DFT results

Calculations on ordered Hg0.25Cd0.75S0.75Se0.25 (R3m, #160) (lattice fixed to that of HgZn3S3Se) with DFT (r2SCAN) (remark: without LO-TO splitting) yield a highest optical phonon frequency at Γ of 374 cm^-1.

With SevenNet-0 (machine-learned potential), we obtain for intermetallic WMnFeAl (F-43m, #216) (-1% equibiaxial strain in (001)) (remark: without LO-TO splitting) a highest optical phonon frequency at Γ of 341 cm^-1.